Computed values

Compound & Symmetry & Theory & Bulk modulus [GPa] \\
\hline
SrRh$_5$P$_2$ & No. 71 & r2SCAN & 166 \\